| Crystal | Symmetry | System | Theory | Average ¹³C isotropic magnetic shielding [ppm] | ¹³C chemical shielding spread among crystallographic sites [ppm] |
|---|---|---|---|---|---|
| Cs4(CN)Br3 | Aem2 | element: C | r2SCAN-L | 8.9 | 0 |